{"formula": "CuBa2As2", "sg": "C2/m", "xc": "r2SCAN+rVV10", "colour parameter L*": 69, "a*": 0.00, "CIELAB b* (+ yellow, − blue)": 0.00, "C* (CIELAB color)": 0.00}
{"formula": "Zn4Ag2Sc3", "sg": "C2/m", "xc": "r²SCAN", "colour parameter L*": 77, "a*": 4, "CIELAB b* (+ yellow, − blue)": 3, "C* (CIELAB color)": 5}
{"formula": "IrTi2", "sg": "I4/mmm", "xc": "r²SCAN", "colour parameter L*": 82, "a*": -3, "CIELAB b* (+ yellow, − blue)": 3, "C* (CIELAB color)": 5}
{"formula": "InZnY", "sg": "P-6m2", "xc": "r²SCAN", "colour parameter L*": 72, "a*": 1, "CIELAB b* (+ yellow, − blue)": -3, "C* (CIELAB color)": 3}
{"formula": "SnY4GeC", "sg": "Cmcm", "xc": "r²SCAN", "colour parameter L*": 74, "a*": -2, "CIELAB b* (+ yellow, − blue)": 8, "C* (CIELAB color)": 8}
{"formula": "Sr2Rh3AgSn4", "sg": "P-4m2", "xc": "r²SCAN", "colour parameter L*": 80, "a*": 1, "CIELAB b* (+ yellow, − blue)": 14, "C* (CIELAB color)": 14}
{"formula": "BiSr", "sg": "P63/mmc", "xc": "r2SCAN+rVV10", "colour parameter L*": 69, "a*": -4, "CIELAB b* (+ yellow, − blue)": -5, "C* (CIELAB color)": 6}
{"formula": "Co8Fe", "sg": "I4/mmm", "xc": "r²SCAN", "colour parameter L*": 83, "a*": -1, "CIELAB b* (+ yellow, − blue)": 7, "C* (CIELAB color)": 7}
{"formula": "InRhHf2", "sg": "P4/mmm", "xc": "r²SCAN", "colour parameter L*": 76, "a*": 1, "CIELAB b* (+ yellow, − blue)": 2, "C* (CIELAB color)": 2}
{"formula": "SrNiPN", "sg": "P4/nmm", "xc": "r²SCAN", "colour parameter L*": 54, "a*": -5, "CIELAB b* (+ yellow, − blue)": -6, "C* (CIELAB color)": 8}
{"formula": "ZnPt2RhSc4", "sg": "R-3m", "xc": "r²SCAN", "colour parameter L*": 70, "a*": 6, "CIELAB b* (+ yellow, − blue)": 17, "C* (CIELAB color)": 18}
{"formula": "Cu15Pd2Y2", "sg": "R-3m", "xc": "r²SCAN", "colour parameter L*": 81, "a*": 1, "CIELAB b* (+ yellow, − blue)": -1, "C* (CIELAB color)": 2}
{"formula": "Ru4MnTi5", "sg": "P4/mmm", "xc": "r²SCAN", "colour parameter L*": 80, "a*": 1, "CIELAB b* (+ yellow, − blue)": -2, "C* (CIELAB color)": 2}
{"formula": "PtRhTa2", "sg": "P4/mmm", "xc": "r²SCAN", "colour parameter L*": 82, "a*": -4, "CIELAB b* (+ yellow, − blue)": 3, "C* (CIELAB color)": 5}
{"formula": "PtIr2Ni", "sg": "Pmm2", "xc": "r²SCAN", "colour parameter L*": 89, "a*": 1, "CIELAB b* (+ yellow, − blue)": 1, "C* (CIELAB color)": 2}
{"formula": "Au2Cu4Pd3", "sg": "C2/m", "xc": "r²SCAN", "colour parameter L*": 82, "a*": 0.00, "CIELAB b* (+ yellow, − blue)": 5, "C* (CIELAB color)": 5}
{"formula": "Pt3RhNb12", "sg": "Pmmm", "xc": "r²SCAN", "colour parameter L*": 85, "a*": -3, "CIELAB b* (+ yellow, − blue)": -1, "C* (CIELAB color)": 3}
{"formula": "PtNiCoTi", "sg": "Pmmm", "xc": "r²SCAN", "colour parameter L*": 86, "a*": 1, "CIELAB b* (+ yellow, − blue)": 1, "C* (CIELAB color)": 1}
{"formula": "Sc3RuGa3Si2", "sg": "P-62m", "xc": "r²SCAN", "colour parameter L*": 75, "a*": 2, "CIELAB b* (+ yellow, − blue)": -7, "C* (CIELAB color)": 7}
{"formula": "Sr3Mg4Ga4", "sg": "Immm", "xc": "r²SCAN", "colour parameter L*": 83, "a*": -4, "CIELAB b* (+ yellow, − blue)": -2, "C* (CIELAB color)": 4}
{"formula": "BiRhAs", "sg": "P21/c", "xc": "r²SCAN", "colour parameter L*": 79, "a*": -1, "CIELAB b* (+ yellow, − blue)": -1, "C* (CIELAB color)": 1}
{"formula": "Al2AuPdBa", "sg": "P4/nmm", "xc": "r²SCAN", "colour parameter L*": 84, "a*": 1, "CIELAB b* (+ yellow, − blue)": 4, "C* (CIELAB color)": 5}
{"formula": "Al3PtY3", "sg": "C2/m", "xc": "r²SCAN", "colour parameter L*": 76, "a*": -1, "CIELAB b* (+ yellow, − blue)": 5, "C* (CIELAB color)": 5}
{"formula": "Ru2LaAs2", "sg": "P4/nmm", "xc": "r²SCAN", "colour parameter L*": 75, "a*": -1, "CIELAB b* (+ yellow, − blue)": 10, "C* (CIELAB color)": 10}